Within r²SCAN+rVV10, PrBr2Cl in P2_1/m is found to have a density-of-states mass of the electrons of 1.23 mₑ, a density-of-states mass of the holes of 3.06 mₑ, an electrons' least distance to the next band, among the states near their edge of 0.18 eV, an electron mass in the lightest direction of 1.06 mₑ, an electron mass in the heaviest direction of 1.98 mₑ and a distance from the electrons' edge to the other spin's of 0.00 eV.
Ca4Al6O13 in I-43m was studied in a calculation of effective masses (r²SCAN on HSE06's structure, without spin-orbit coupling), where its density-of-states mass of the electrons equals 0.48 mₑ, its density-of-states mass of the holes equals 36.36 mₑ, its electrons' least distance to the next band, among the states near their edge equals 2.27 eV, its electron mass in the lightest direction equals 0.48 mₑ, its electron mass in the heaviest direction equals 0.48 mₑ and its distance from the electrons' edge to the other spin's equals 0.00 eV.
HfGa7In9MnCu18O36 in P3m1 was studied in r²SCAN, without spin-orbit coupling, at 300 K, where its density-of-states mass of the electrons equals 0.44 mₑ and its density-of-states mass of the holes equals 7.92 mₑ.
AlCu2BS4 in I-4 was studied in a calculation of effective masses (r²SCAN on HSE06's structure, without spin-orbit coupling), where its density-of-states mass of the electrons equals 0.48 mₑ, its density-of-states mass of the holes equals 2.35 mₑ, its mean hole mass equals 1.73 mₑ, its electrons' least distance to the next band, among the states near their edge equals 0.65 eV, its electron mass in the lightest direction equals 0.41 mₑ and its electron mass in the heaviest direction equals 0.71 mₑ.
Within r²SCAN+rVV10, NH4Rb4Mn2Cl9 in I-4m2 is found to have a density-of-states mass of the electrons of 10.07 mₑ, a density-of-states mass of the holes of 13.78 mₑ, an electrons' least distance to the next band, among the states near their edge of 0.00 eV, an electron mass in the lightest direction of 8.19 mₑ, a distance from the electrons' edge to the other spin's of 0.00 eV and an electrons' distance to the next band at their edge of 0.00 eV.
Within r²SCAN, ordered Ga0.25Al0.75N in P6_3mc is found to have a density-of-states mass of the electrons of 0.28 mₑ, a density-of-states mass of the holes of 1.94 mₑ, a mean hole mass in r2SCAN of 1.27 mₑ, an electrons' least distance to the next band, among the states near their edge of 1.80 eV, an electron mass in the lightest direction of 0.28 mₑ and an electron mass in the heaviest direction of 0.29 mₑ.
Be6Ga8AlSi6B3N24 in P1 was studied in a calculation of effective masses (r²SCAN on HSE06's structure, without spin-orbit coupling), where its density-of-states mass of the electrons equals 0.43 mₑ, its density-of-states mass of the holes equals 2.58 mₑ, its mean hole mass equals 2.55 mₑ, its electrons' least distance to the next band, among the states near their edge equals 0.38 eV, its electron mass in the lightest direction equals 0.41 mₑ and its electron mass in the heaviest direction equals 0.49 mₑ.
Within a calculation of effective masses (r²SCAN on HSE06's structure, without spin-orbit coupling), Bi6Ca4O13 in Amm2 is found to have a density-of-states mass of the electrons of 1.42 mₑ, a density-of-states mass of the holes of 1.56 mₑ, a mean hole mass of 1.50 mₑ, an electrons' least distance to the next band, among the states near their edge of 0.46 eV, an electron mass in the lightest direction of 0.14 mₑ and a distance from the electrons' edge to the other spin's of 0.00 eV.
CdOHF in Pnma was studied in r²SCAN+rVV10, where its density-of-states mass of the electrons equals 0.40 mₑ, its density-of-states mass of the holes equals 4.01 mₑ, its electrons' least distance to the next band, among the states near their edge equals 1.60 eV, its electron mass in the lightest direction equals 0.37 mₑ, its electron mass in the heaviest direction equals 0.46 mₑ and its distance from the electrons' edge to the other spin's equals 0.00 eV.
Within r²SCAN+rVV10, ordered AlGe0.5Si0.5SbO6 in Cmm2 is found to have a density-of-states mass of the electrons of 0.36 mₑ, a density-of-states mass of the holes of 1.46 mₑ, an electrons' least distance to the next band, among the states near their edge of 1.49 eV, an electron mass in the lightest direction of 0.35 mₑ, an electron mass in the heaviest direction of 0.39 mₑ and a distance from the electrons' edge to the other spin's of 0.00 eV.
Within a calculation of effective masses (r²SCAN on HSE06's structure, without spin-orbit coupling), MgBi2O4 in P4_2/mbc is found to have a density-of-states mass of the electrons of 2.30 mₑ, a density-of-states mass of the holes of 4.53 mₑ, a mean hole mass of 2.04 mₑ, an electrons' least distance to the next band, among the states near their edge of 0.05 eV, an electron mass in the lightest direction of 0.57 mₑ and an electron mass in the heaviest direction of 3.81 mₑ.
Ca2ZnO3 in Cmc21 was studied in r²SCAN, where its density-of-states mass of the electrons equals 0.42 mₑ, its density-of-states mass of the holes equals 14.60 mₑ, its electrons' least distance to the next band, among the states near their edge equals 1.65 eV, its electron mass in the lightest direction equals 0.40 mₑ, its electron mass in the heaviest direction equals 0.49 mₑ and its distance from the electrons' edge to the other spin's equals 0.00 eV.
Within a calculation of effective masses (r²SCAN on HSE06's structure, without spin-orbit coupling), HfCaBaO4 in Cmcm is found to have a density-of-states mass of the electrons of 1.74 mₑ, a density-of-states mass of the holes of 6.03 mₑ, a mean hole mass of 2.29 mₑ, an electrons' least distance to the next band, among the states near their edge of 0.03 eV, an electron mass in the lightest direction of 0.89 mₑ and an electron mass in the heaviest direction of 4.11 mₑ.
Na3B3C20 in Pm-3n was studied in r²SCAN, where its density-of-states mass of the electrons equals 4.84 mₑ, its density-of-states mass of the holes equals 3.81 mₑ, its electrons' least distance to the next band, among the states near their edge equals 0.00 eV, its electron mass in the lightest direction equals 1.93 mₑ, its electron mass in the heaviest direction equals 1.93 mₑ and its distance from the electrons' edge to the other spin's equals 0.00 eV.
Within r²SCAN, GaOF in Pnma is found to have a density-of-states mass of the electrons of 0.36 mₑ, a density-of-states mass of the holes of 3.30 mₑ, an electrons' least distance to the next band, among the states near their edge of 1.76 eV, an electron mass in the lightest direction of 0.32 mₑ, an electron mass in the heaviest direction of 0.40 mₑ and a distance from the electrons' edge to the other spin's of 0.00 eV.
InAsO3 in Pnma was studied in r²SCAN, without spin-orbit coupling, at 300 K, where its density-of-states mass of the electrons equals 1.35 mₑ and its density-of-states mass of the holes equals 4.09 mₑ.